Simulation summary

DFT (LDA) gives SnTiS₄ (space group No. 10) (on the lattice of ZrSnS4) a density of electronic states g(E) within roughly 0.2 eV on either side of the Fermi level of 0.203 states/eV per atom.
vdW-DF2 predicts that stishovite (SiO₂) (remark: doubtful: it includes the strain energy of another functional's geometry) has a ΔEf of -2.55 eV atom⁻¹. Experimentally, it has a formation enthalpy of -874.4 kJ/mol (stishovite, 298 K).
PET-OMAD-S (machine-learned potential) predicts that BiInPt₂ (space group No. 31) (remark: doubtful: it relaxed to a cell whose proportions differ from the given one's by over 8%) has a mean atomic volume of 20.1 A^3/atom.
PBEsol0 gives tetragonal PbTiO3 (space group P4mm) (remark: doubtful: it includes the strain energy of another functional's geometry) a total energy with respect to the Pm-3m structure of -23.42 meV per atom.
PET-OMAD-S (machine-learned potential) predicts that OsLiO₃ (space group No. 167) (+1.5% biaxial strain in the (0001) plane) has a mean atomic volume of 9.9 A^3/atom.
DFT (PBE) gives a two-dimensional structure of W₂S₃Se (-2% biaxial strain in its plane) (remark: doubtful) an ionisation energy of 5.67 eV.
rev-vdW-DF2 gives TiNbSr₂O₆ (space group No. 123) (-1.5% biaxial strain in the (110) plane) (remark: doubtful: the k-mesh, or the interpolation on it, may be too coarse) a density of electronic states g(E) within roughly 0.2 eV on either side of the Fermi level of 0.185 states/eV per atom.
DFT (LDA) gives a two-dimensional structure of TiSeTe a lowest q = 0 optical phonon frequency ν_opt (minus sign if imaginary) of 72.97 cm^-1.
DFT (PBEsol) predicts that CdKI₃ (space group No. 221) (at 8 GPa) has a density of electronic states g(E) within roughly 0.2 eV on either side of the Fermi level of 0.151 states/eV per atom.
DFT (PBEsol) gives Ga₃In₃N₄As₂ (space group No. 156) (remark: doubtful: it includes the strain energy of another functional's geometry) a ΔEf of -0.03 eV atom⁻¹.
MACE-MPA-0 (machine-learned potential) gives Ge₃S₂Se (space group No. 164) a ΔEf of -0.20 eV atom⁻¹.
DFT (PBE) gives GaIn₄Sb₅ (space group No. 8) a mean atomic volume of 35.1 A^3/atom.
GW (G0W0 from PBE) gives TiZrHf₂S₈ (space group No. 10) (+3% uniaxial strain along [010]) a calculated electronic band gap of 1.18 eV.
SCAN predicts that AgTa (space group No. 65) has a density of electronic states g(E) within roughly 0.2 eV on either side of the Fermi level of 0.621 states/eV per atom and a mean Fermi speed of 6.010 10⁵ m/s.
DFT (PBEsol) gives Cs₂SiTe₄ (space group No. 2) a ΔEf of -0.59 eV atom⁻¹.
PET-OMAD-S+D3(BJ) (machine-learned potential) predicts that In3GaTe4 (space group P3m1) has a lowest q = 0 optical phonon frequency ν_opt (minus sign if imaginary) of 12.41 cm^-1.